Fe₄Ir (#166) / r²SCAN / density 11.06 g/cc / formation energy with respect to competing phases 5 meV/atom / energy of cohesion 5.28 eV per atom / DOS at the Fermi level 0.36 per eV per atom
MnFeAl₂ (#123), NSP calculation / r²SCAN / density 5.81 g/cc / energy of cohesion 3.72 eV per atom / DOS at the Fermi level 1.558 per eV per atom
Ti₃Zn₂O (#213) / GGA-PBEsol / density 6.28 g/cc / formation energy with respect to competing phases -12 meV/atom / DOS at the Fermi level 0.92 per eV per atom
Cu2CdGeTe2Se2 (C2) / r2SCAN+rVV10 / density 5.92 g/cc / formation energy with respect to competing phases 21 meV/atom / energy of cohesion 3.29 eV per atom
Hf7Mo(P2O7)8 (P1) / r²SCAN / density 3.90 g/cc / formation energy with respect to competing phases 0 meV/atom / energy of cohesion 6.10 eV per atom
Nb₂SnC MAX phase / r²SCAN / density 8.26 g/cc / formation energy with respect to competing phases -32 meV/atom / energy of cohesion 6.42 eV per atom / DOS at the Fermi level 0.41 per eV per atom [measured: density 8.4 g/cm³ (theoretical density from lattice parameters)]
Gd₂GeBr₂ (#164) / r2SCAN+rVV10 / density 6.16 g/cc / formation energy with respect to competing phases -66 meV/atom / energy of cohesion 4.76 eV per atom
Hf4GaSi (P4/mcc) / r²SCAN / density 11.79 g/cc / formation energy with respect to competing phases -2 meV/atom / energy of cohesion 6.12 eV per atom / DOS at the Fermi level 0.59 per eV per atom
Sc₆Rh₇Al₁₆ (#225) / r²SCAN / density 5.08 g/cc / formation energy with respect to competing phases 4 meV/atom / energy of cohesion 5.02 eV per atom / DOS at the Fermi level 0.47 per eV per atom
Ti(CO₃)₂ (#205) / r2SCAN+rVV10 / density 2.66 g/cc / formation energy with respect to competing phases 38 meV/atom / energy of cohesion 6.17 eV per atom
LiLaO₂ (#14) / r²SCAN / density 5.64 g/cc / formation energy with respect to competing phases 10 meV/atom / energy of cohesion 5.83 eV per atom
PbGeS₂ (#26) / r2SCAN+rVV10 / density 6.17 g/cc / formation energy with respect to competing phases 37 meV/atom / energy of cohesion 3.81 eV per atom
PrPO₄ (#14) / r2SCAN+rVV10 / density 5.29 g/cc / formation energy with respect to competing phases -255 meV/atom
In₃AsTe₃ (#8) / r2SCAN+rVV10 / density 5.68 g/cc / formation energy with respect to competing phases 9 meV/atom / energy of cohesion 3.04 eV per atom
Hf2ZrSi2 (P4/mbm) / r²SCAN / density 9.21 g/cc / formation energy with respect to competing phases 23 meV/atom / energy of cohesion 6.40 eV per atom / DOS at the Fermi level 0.68 per eV per atom
Ni₅SbSe₂ (#139), NSP calculation / r2SCAN+rVV10 / density 7.81 g/cc / energy of cohesion 4.35 eV per atom / DOS at the Fermi level 0.661 per eV per atom
NdPt₅ (#191) / r²SCAN / density 16.83 g/cc / formation energy with respect to competing phases -57 meV/atom / DOS at the Fermi level 0.65 per eV per atom
La₂₄InTi₇O₄₈ (#1) / HSE / density 5.80 g/cc / formation energy with respect to competing phases 81 meV/atom
Zr₂₇Ti₉BN₃₅ (#8), NSP calculation / r²SCAN / density 6.81 g/cc / energy of cohesion 7.00 eV per atom / DOS at the Fermi level 0.316 per eV per atom
La3AsS3 (P213) / r²SCAN / density 5.59 g/cc / formation energy with respect to competing phases 1 meV/atom / energy of cohesion 5.68 eV per atom
Mo₁₅Se₁₉ (#176) / r²SCAN / density 6.17 g/cc / formation energy with respect to competing phases 47 meV/atom / energy of cohesion 4.48 eV per atom / DOS at the Fermi level 0.50 per eV per atom
Pr₃Pt₈Pb (#160) / r²SCAN / density 15.44 g/cc / formation energy with respect to competing phases -17 meV/atom / DOS at the Fermi level 0.55 per eV per atom
Ni₂V₄O₉ (#165) / r²SCAN / density 5.32 g/cc / formation energy with respect to competing phases 21 meV/atom / energy of cohesion 5.83 eV per atom
LaPdZn (Pnma) / r²SCAN / density 7.99 g/cc / formation energy with respect to competing phases -28 meV/atom / energy of cohesion 3.89 eV per atom / DOS at the Fermi level 0.75 per eV per atom
SrPrCuSe₃ (#62) / r2SCAN+rVV10 / density 5.70 g/cc / formation energy with respect to competing phases -11 meV/atom
Ni₁₂CuGe₃ (#123) / r²SCAN / density 9.33 g/cc / formation energy with respect to competing phases 27 meV/atom / energy of cohesion 4.62 eV per atom / DOS at the Fermi level 0.77 per eV per atom
LiNi6Si4 (P-6m2) / r²SCAN / density 6.00 g/cc / formation energy with respect to competing phases 8 meV/atom / energy of cohesion 4.87 eV per atom / DOS at the Fermi level 0.30 per eV per atom
HfTaN₂ (#12), NSP calculation / r²SCAN / density 14.35 g/cc / energy of cohesion 7.44 eV per atom / DOS at the Fermi level 0.206 per eV per atom
BaInIO₆ (#149) / r²SCAN / density 5.44 g/cc / formation energy with respect to competing phases -43 meV/atom / energy of cohesion 4.06 eV per atom
Rb₃AuPb₄ (#59) / r²SCAN / density 6.41 g/cc / formation energy with respect to competing phases -35 meV/atom / energy of cohesion 2.48 eV per atom
Zr₂Fe₃Si (#194) / r²SCAN / density 7.15 g/cc / formation energy with respect to competing phases -4 meV/atom / energy of cohesion 5.46 eV per atom / DOS at the Fermi level 0.43 per eV per atom
Mg2GaPN4 (Pmn21) / r²SCAN / density 3.88 g/cc / formation energy with respect to competing phases 34 meV/atom / energy of cohesion 4.57 eV per atom